DFT results

Q: What does r2SCAN meta-GGA give for LaAuPb in P63/mmc?
A: The computed band gap is 0.00 eV.